Sc2Co2Al (Immm) | r2SCAN, with the LDA for the positron | positron bulk lifetime τb: 143.2 ps
silver thioarsenate (Pmn2_1) | r2SCAN, with the LDA for the positron | positron bulk lifetime τb: 235 ps
TaPd (P4/nmm) | r2SCAN, with the LDA for the positron | positron bulk lifetime τb: 106 ps
La3Sn (Pm-3m) | r2SCAN, with the LDA for the positron | positron bulk lifetime τb: 194.2 ps